DFT results

GGA-PBEsol predicts that CrCuSe2 (R3m, rhombohedral) (at p = 15 GPa) (remark: without LO-TO splitting) has a highest phonon wavenumber at q = 0 (without LO–TO splitting) of 337 cm^-1. PBEsol+U predicts that Mg2SrSi2O7 (Imm2, orthorhombic) (remark: doubtful) has a directionally averaged hole effective mass (harmonic mean) of 3.338 m_0.